Calculated properties

| formula | case | theory | remark | q_stable at E_F = E_V(monolayer MoS₂) [e] | thermodynamically stable charge state q at E_F = E_c of monolayer MoS₂ [e] |
|---|---|---|---|---|---|
| V_O–N pair near the amorphous Al₂O₃/1L MoS₂ heterointerface | z = 1.5 Å into amorphous Al₂O₃, with z = 0 at interface 1 | TASK | one site in one model; shallow levels aren't counted; includes a wider rearrangement of the stack; the defect moves or rebonds away from this site; its depth differs with its charge | 2 | -1 |